Within RPBE + defect scattering theory, a W dopant on an Al site in Al3Nb [#139] (the 4d Al site, D022 structure) (remark: not checked against measurements; only the initial slope, as a whole at.% may add far less; may not be converged with the cell's size; spin-orbit coupling would change it) is found to have an orientationally averaged specific residual resistivity (dilute limit) of 170 μΩ cm per at.%.

Within LAK + defect scattering theory, the Al self-interstitial in ScAl [#221] (remark: not checked against measurements; may not be converged with the cell's size; a host atom left its site as it relaxed; may depend on the cell's size; another form has nearly the same energy) is found to have a dρ_0/dc (c → 0) of 21.3 μΩ cm per at.%.

Within RPBE + defect scattering theory, off-center F on the Ni site in Ni2Al3 [#164] (remark: not checked against measurements) is found to have an orientationally averaged specific residual resistivity (dilute limit) of 23.8 μΩ cm per at.%.

A Zn dopant on a Ni site in NiSi [#62] was studied in PBEsol + defect scattering theory (remark: not checked against measurements), where its orientationally averaged specific residual resistivity (dilute limit) equals 5.73 μΩ cm per at.%.

Within LAK + defect scattering theory, Al vacancy in PtAl [P213] (remark: not checked against measurements; only the initial slope, as a whole at.% may add far less; spin-orbit coupling would change it) is found to have a dρ_0/dc (c → 0) of 212 μΩ cm per at.%.

Within r2SCAN + defect scattering theory, a Cu dopant on an Al site in Al3Sc [#221] (remark: not checked against measurements) is found to have a dρ_0/dc (c → 0) of 4.08 μΩ cm per at.%.

Within LAK + defect scattering theory, a substitutional Cl impurity in Ir [#225] is found to have a dρ_0/dc (c → 0) of 5.38 μΩ cm per at.%.

B at an interstitial site in Ta [#229] was studied in LAK + defect scattering theory, where its dρ_0/dc (c → 0) equals 6.63 μΩ cm per at.%.

A Sb dopant on a Ni site in NiAl [#221] was studied in RPBE + defect scattering theory (remark: not checked against measurements; may not be converged with the cell's size), where its dρ_0/dc (c → 0) equals 5.27 μΩ cm per at.%.

A missing Pt atom in Pt2Si [#139] was studied in PBEsol + defect scattering theory (remark: not checked against measurements; spin-orbit coupling would change it), where its orientationally averaged specific residual resistivity (dilute limit) equals 6.69 μΩ cm per at.%.

A substitutional Be impurity in Ru [#194] was studied in PBEsol + defect scattering theory, where its orientationally averaged specific residual resistivity (dilute limit) equals 6.85 μΩ cm per at.%.

Within r2SCAN + defect scattering theory, a missing Al atom in Al4Ca [#139] (the 4e Al site) (remark: not checked against measurements) is found to have an orientationally averaged specific residual resistivity (dilute limit) of 17.4 μΩ cm per at.%, a Δρ0,a/c in the dilute limit of 8.74 μΩ cm per at.% and a Δρ0,c per at.% in the dilute limit of 34.8 μΩ cm per at.%.